First-principles data

Rb2WF4Cl2 [C2/m], (010) surface, 12.3 Å film by optPBE-vdW → vacuum work function 3.0 eV